First-principles data

Compound  Space group  Method  Density [g/cm³]  Cohesive energy (E_coh) [eV atom⁻¹]  experiment
Y2Si2O7  C2/c  r2SCAN+rVV10  4.28  6.93  Y2Si2O7 (keiviite, monoclinic, thortveitite group, C2/m): density 4.05 g/cm³
GaTeI  Pnma  r2SCAN+rVV10  5.15  2.82  GaTeI (phase not stated): density 4.75 g/cm³